Calculated properties

HSE06@PBE run on BiSbSeTe₂ (space group No. 160), sheet, 2 layers (remark: doubtful) finished: ionization potential (IP) = 5.08 eV
DFT (PBE) run on InSb (indium(III) antimonide) (space group No. 205), (001) slab, 11.9 Å film finished: ionization potential (IP) = 4.27 eV; vs expt.: InSb (F-43m): ionisation energy = 4.8 eV (sum of gap and electron affinity)
PBE+D3(BJ) run on CdI2-type tin(IV) selenide, sheet, 3 layers finished: ionization potential (IP) = 5.90 eV
DFT (PBEsol) run on Si₂GeN₄(010) surface (space group No. 11), 4.4 Å film finished: ionization potential (IP) = 5.76 eV
DFT (PBEsol) run on NbVO5 (space group Cm), (010) surface, 5.5 Å film finished: ionization potential (IP) = 6.54 eV
vdW-DF-cx run on ordered Sn₀.₅Ge₀.₅(110) surface (space group No. 216), 4.3 Å film, hydrogen-capped finished: ionization potential (IP) = 4.95 eV
revPBE run on ZnZrO₃ (zinc zirconate) (space group No. 161), (112̄0) slab, 5.3 Å film finished: ionization potential (IP) = 6.17 eV
r2SCAN meta-GGA run on hexagonal Na3Sb (space group P63/mmc), (0001) surface, 9.5 Å film finished: ionization potential (IP) = 2.89 eV; vs expt.: Na3Sb (P63/mmc): ionisation energy = 3.1 eV (film, photoelectric threshold energy, photoemission threshold)